{"formula": "H2S on amorphous Ta2O5 with 4.7 OH/nm²", "case": "coverage 0.79 per nm², intact", "xc": "r2SCAN+rVV10", "remark": "one small patch, and a learned potential made the glass; the surface is metastable, as it has a lower form", "shortest bond from adsorbate S to surface Ta [Å]": 2.95, "largest change in S-H bond length on adsorption [Å]": 0.009}
{"formula": "BuSH adsorbed on bare cubic TaN(100), distorted", "case": "coverage 0.65 per nm², intact", "xc": "rev-vdW-DF2", "remark": "the thin slab distorts; the surface is metastable, as it has a lower form", "shortest bond from adsorbate S to surface Ta [Å]": 2.63}